HSE06 on r²SCAN geometries predicts that an In atom (bonded to 6 O; 3.62 Å from the defect) at interstitial H (charge -1; as H on metal; nearest metals Zn at 1.7 Å, Zn at 1.7 Å, In at 2.6 Å, Ga at 3.3 Å and Zn at 3.3 Å) in am-InGaZnO4 (remark: such values missed their lab check, which had only other elements; a learned potential made the glass; usually not the lowest form at this charge) has a quadrupole coupling constant C_Q of ¹¹⁵In of 117 MHz.